| compound | space group | functional | remark | result |
|---|---|---|---|---|
| vivianite-type Co3(PO4)2·8H2O | - | r²SCAN+U+rVV10 | - | principal EFG component Vzz at the P site 1.25 ×10²¹ V/m²; asymmetry parameter of the electric field gradient at P 0.66 |
| Ag2 Ga1 Sr6 | Fmmm | r2SCAN meta-GGA | - | stiffness matrix element C44 11.7 GPa; stiffness matrix element C55 21.1 GPa; stiffness matrix element C66 11.2 GPa |
| Mn2 Ni1 Pd9 | P4/mmm | r2SCAN meta-GGA | - | magnitude of the Ni quadrupole coupling constant 16.2 MHz; highest NQR transition frequency for Ni 8.10 MHz |
| BaP2 | P21/c | r²SCAN+rVV10 | - | Ba 5p electron count per atom (filled states) 6.0; normalized first moment of the occupied Ba 5p projected density of states about the VBM -13.49 eV; P 3p electron count per atom (filled states) 4.0; normalized first moment of the occupied P 3p projected density of states about the VBM -3.23 eV |
| La3Mg2Ag | Cmmm | r2SCAN meta-GGA | - | unscreened plasma frequency 2.78 eV; root mean square (RMS) electron velocity on the Fermi surface 3.52 ×10⁵ m/s; ρ0 × λ 25.3 ×10⁻¹⁶ Ω m²; lowest free-carrier plasma energy 2.62 eV; max. plasma freq. 2.97 eV; ρ × λ (best axis) 23.3 ×10⁻¹⁶ Ω m² |
| Mo3 Rh1 Ta4 | Pmmm | r2SCAN meta-GGA | - | N(EF) with SOC 0.57 per eV per atom |
| Ge2 Hf3 Ru3 Si1 | P-62m | r2SCAN meta-GGA | - | volume per atom 15.9 A^3/atom |
| Bi3 Ti4 | I-43d | r2SCAN meta-GGA | - | magnetic moment 0.00 Bohr magnetons per atom |
| Mn1 Ru5 Sc6 | Immm | r2SCAN meta-GGA | - | electronic density of states at the Fermi level N(EF) 0.61 per eV per atom |
| Na1 Pu2 Se6 Tl3 | C2/m | HSE06 hybrid DFT | - | computed E_gap 0.81 eV |
| Bi1 Ca1 Pd4 | F-43m | r2SCAN meta-GGA | - | R(450 nm) 52 %; R(550 nm) 59 %; R(633 nm) 64 %; R(650 nm) 62 % |
| Cu6 La12 O25 | C2 | r2SCAN meta-GGA | - | stiffness matrix element C11 229 GPa; stiffness matrix element C12 110 GPa; stiffness matrix element C13 84.2 GPa; stiffness matrix element C22 241 GPa; stiffness matrix element C23 110 GPa; stiffness matrix element C33 232 GPa |
| Ir1 Mn1 O6 | C2 | HSE06 hybrid DFT | - | computed E_gap 1.52 eV |
| Al1 Sn3 V12 | Pmmm | r2SCAN meta-GGA | - | shortest V–V distance 2.39 Å; dNN(V–Al) 2.71 Å; dNN(V–Sn) 2.78 Å |
| Br10 Rh1 Y6 | P-1 | r²SCAN+rVV10 | - | valence band effective density of states Nv at room temperature 5.1e+19 cm⁻³; energy offset ΔE to the next same-spin valence band 0.18 eV; absolute energy difference between the majority- and minority-spin VBMs 0.07 eV |
| Al5 Ni4 Y2 | Fmmm | r2SCAN meta-GGA | - | abs. cross section per particle volume (small sphere in water, 400–700 nm) 16 μm²/μm³; abs. cross section per particle volume (small sphere in water, 700–1350 nm) 6.1 μm²/μm³ |
| NaTlZrF6 | P-31c | r2SCAN meta-GGA | - | principal EFG component Vzz at the Na site 0.39 ×10²¹ V/m²; asymmetry parameter of the electric field gradient at Na 0.00; magnitude of the Na quadrupole coupling constant 0.978 MHz; highest NQR transition frequency for Na 0.489 MHz; principal EFG component Vzz at the Tl site -1.37 ×10²¹ V/m²; asymmetry parameter of the electric field gradient at Tl 0.00 |
| Ba1 Cu1 Sn2 | Cmcm | r2SCAN meta-GGA | - | average Ba Bader charge 1.24 e; average Cu Bader charge -0.37 e; average Sn Bader charge -0.43 e |
| As4 Hf1 Ni3 Pd1 Ti1 Zr1 | Pm | r2SCAN meta-GGA | - | Bader volume averaged over Hf sites 13.3 Å^3; Bader volume averaged over Zr sites 13.8 Å^3; Bader volume averaged over Ti sites 10.6 Å^3; Bader volume averaged over Ni sites 12.9 Å^3; Bader volume averaged over Pd sites 17.8 Å^3; Bader volume averaged over As sites 20.5 Å^3 |
| AgSeCl5 | C2/c | r²SCAN+rVV10 shifted to the HSE06 gap | - | computed absorption onset energy minus bandgap 0.17 eV; lowest photon energy with direct absorption coefficient α_dir ≥ 10 μm⁻¹ 2.86 eV; α at 589 nm (direct transitions only) 0.00 per μm; maximum theoretical PV efficiency for a 0.5-micrometer-thick absorber (direct absorption only) 7.4 % |
| B1 K1 Se3 | Cc | HSE06 hybrid DFT | - | computed smallest direct band-gap energy Eg,dir 2.49 eV; computed fundamental gap including spin–orbit effects 2.29 eV |
| Sc2MgCu2Au2Al | P-4m2 | r2SCAN meta-GGA | - | R(450 nm) 36 %; R(550 nm) 47 %; R(633 nm) 61 %; R(650 nm) 63 % |
| Os3 Th7 | P6_3mc | r2SCAN meta-GGA | metallic, and in good metals electrons carry most of the heat | Pugh's ratio B/G 3.01; compressional wave velocity 2.98 km s⁻¹; sound velocity vT (shear mode) 1.43 km s⁻¹; vm 1.61 km s⁻¹; Debye temperature θD 158 K; κL,min 0.36 W/m·K |
| Co1 Ge1 Mn2 | Imm2 | r2SCAN meta-GGA | - | ρλ product along the least favorable axis 55.0 ×10⁻¹⁶ Ω m² |
| O4 Pu1 Sc1 | R-3m | r2SCAN meta-GGA | - | valence band effective density of states Nv at room temperature 1e+20 cm⁻³; energy offset ΔE to the next same-spin valence band 0.00 eV; absolute energy difference between the majority- and minority-spin VBMs 1.04 eV |
| Nb2 Si6 Ti1 | C222 | r2SCAN meta-GGA | - | formation energy per atom -0.54 eV/atom |
| Fe2 Rh1 Ti1 | F-43m | r2SCAN meta-GGA | - | R(450 nm) 56 %; R(550 nm) 57 %; R(633 nm) 59 %; R(650 nm) 59 % |
| RbSi | I41/acd | r2SCAN meta-GGA | - | energy above the convex hull 13 meV atom⁻¹; E_coh 2.82 eV/atom; mass per unit volume 2.81 g/cm3 |
| Rb3TbY2S6 | C2/m | r²SCAN+rVV10 | - | dNN(Y–S) 2.76 Å; dNN(Tb–S) 2.77 Å; dNN(Rb–S) 3.29 Å |
| In1 Na2 Pa1 Te4 | P2/m | r²SCAN+rVV10 | - | computed fundamental gap including spin–orbit effects 0.00 eV |
| B4 In5 Ir9 | P-62m | r2SCAN meta-GGA | - | imaginary part of the interband dielectric function at 3 eV 14; imaginary part of the interband dielectric function at 5 eV 8.5 |
| TlSr2YCu2O7 | Pmm2 | HSE06 hybrid DFT | - | maximum magnitude of the atomic-sphere moment μ(Cu) 0.67 Bohr magnetons |